* CrAg3 in Pm-3m: DFT (PBEsol) density of states within about 0.2 eV of the Fermi level 0.347 states/eV per atom, mean Fermi velocity 7.096 10⁵ m/s, spin polarisation near the Fermi level -21.34 %, largest spin moment on one atom 3.784 μB
* Ag2Co2PtAl5 in C2/m: DFT (PBEsol) density of states within about 0.2 eV of the Fermi level 0.441 states/eV per atom
* cubic HfNi₄Au in F4̄3m: HSE06 hybrid DFT density of states within about 0.2 eV of the Fermi level 0.420 states/eV per atom, shear modulus (Hill average) 95.13 GPa, Young's modulus (Hill average) 246.8 GPa, elastic constant C11 313.9 GPa, elastic constant C12 146.9 GPa, elastic constant C44 103.8 GPa
* tetragonal CoTi₃Cu₄ in P4mm, +3.6% shear deformation between [110] and [001]: r2SCAN meta-GGA density of states within about 0.2 eV of the Fermi level 0.953 states/eV per atom, energy relative to the unstrained cell 3.841 meV/atom, shear stress 2.599 GPa
* LaYZn2Ga2 in P-3m1: r2SCAN meta-GGA density of states within about 0.2 eV of the Fermi level 0.442 states/eV per atom
* Ni4BGe in P4/mmm, on the lattice of Ni4BSi: DFT-LDA density of states within about 0.2 eV of the Fermi level 0.315 states/eV per atom
* rhombohedral Co₂AuSn₄ in R3̄m, at a pressure of 2.5 GPa: DFT-LDA density of states within about 0.2 eV of the Fermi level 0.506 states/eV per atom
* tetragonal FeAlSn in I4mm: r2SCAN+SOC density of states within about 0.2 eV of the Fermi level 0.165 states/eV per atom, largest spin moment on one atom 1.397 μB, largest orbital moment on one atom, in size 0.031 μB